Computed values

monoclinic ZrO2(-111) ALD starting surface with 4.5 bridging hydroxyls (OH) per nm², reaction O-H* + HfCl4 → O-HfCl3* + HCl (first ligand exchange), periodic surface cell, 1.33 nm² by ωB97M-V//r2SCAN+rVV10 (remark: r2SCAN+rVV10 missed its lab check on barriers) → transition state energy with respect to the isolated reactants -2.40 eV, barrier for the back reaction out of an intermediate 1.13 eV, overall energy barrier including desorption (largest rise from any state to a later one) 1.36 eV
free-standing HfO2 slab (parent phase: tetragonal P42/nmc, orientation: (112), cation layers: 8), indexed to lattice parameters 3.6, 3.6 and 5.2 Å, both faces N-substituted, each with 1 × (2 N for 3 O) per 36 Å² cell by r2SCAN+rVV10 (remark: not checked against measurements; the film left that phase as it relaxed, and what it became depends on the search) → slab excess energy over the bulk crystal and isolated NH3 and H2O at 0 K, divided by the combined area of both faces 3.804 J m⁻², relative energy ΔE with the bulk m-phase (P21/c) and isolated NH3 and H2O at 0 K as reference states 1207.0 meV per cation, substitution energy relative to the bare film per 3 O replaced with 2 N, with NH3 as reactant and H2O as product (negative if favourable) 3.896 eV, absolute electrostatic potential energy difference between the vacuum regions on either side of the slab 0.03 eV
cubic GaAs, V_As center, total spin moment of 1 μB in the 0 charge state and 0 μB in the -1 charge state by DD-r2SCAN (remark: one charge is never the lowest (negative U); from an extrapolated curve; such values missed their lab check) → structural relaxation energy of the q = 0 state from the atomic positions of the q = -1 state 0.49 eV
gaseous SnHMe, name: hydrido(methyl)tin by CCSD(T)//ωB97X-D3(BJ) (remark: not checked against measurements) → vertical ionization energy 8.48 eV, adiabatic ionization energy (rearranged cation) 7.22 eV, vertical electron affinity 0.88 eV, adiabatic electron affinity EA_ad 0.95 eV, anion vertical detachment energy 0.95 eV
gas-phase reaction SiH3N(CH3)2 + HCOOH → SiH3OCHO + HN(CH3)2 by r2SCAN-D4//ωB97X-D3(BJ) (remark: the same calculation in ωB97M-V missed its lab check on activation energies; the saddle lies below the separated products) → H(TS) − H(separated reactants) at 298 K on the singlet (S = 0) surface -41.3 kJ mol⁻¹
reactant complex of the gas-phase abstraction Ru(chd)(CO)3 + Cl → Ru(cyclo[CH2CHCHCHCHCH])(CO)3 + HCl, doublet; chd: 1,3-cyclohexadiene by ωB97X-D3(BJ) → entropy change from the isolated reactants at 298 K and 1 bar -92.9 J/(mol K), r(Ru–Cl) for the extra bond linking the two reactants 2.38 Å, Mayer bond order of the additional Ru–Cl bond between the two reactants 0.82, total Hirshfeld charge of the reactant 1 fragment 0.34 e, net spin population (α − β) on the first reactant moiety 0.96
amorphous multicomponent oxide with In, Ga and Zn cations in a mole ratio of 3:1:1, Zn atom (bonded to 4 O at 1.90 to 2.04 Å), pristine, quenched model 1 by HSE06 on r2SCAN geometries (remark: such values missed their lab check; a learned potential made the glass) → ⁶⁷Zn quadrupolar coupling constant C_Q 28.7 MHz
gaseous CF2ClBr, name: bromochlorodifluoromethane by r2SCAN-D4//ωB97X-D3(BJ) (remark: not checked against measurements) → adiabatic electron affinity EA_ad 1.29 eV, anion vertical detachment energy 2.90 eV